Simulation summary

Within rVV10, WMoSTe3 (space group P3m1) (+2.4% shear strain between [11-20] and [0001]) is found to have a ΔE vs. the undeformed cell of 0.668 meV/atom and a τ_shear of 0.361 GPa.
Within PBEsol, the cesium scandium chloride CsScCl3 (space group P63/mmc) (remark: doubtful: it includes the strain energy of another functional's geometry) is found to have an E_f of -2.07 eV/atom.
Within r²SCAN+rVV10, the Au-In compound AuIn (space group P4/mmm) (input structure in space group P4/mmm) is found to have an elastic constant C44 of 16.66 GPa.
Within PBEsol, LaYS3 (space group P3m1) (+1% uniaxial strain along [11-20]) is found to have a ΔE vs. the undeformed cell of 0.195 meV/atom and a uniaxial stress (tension positive) of 0.277 GPa.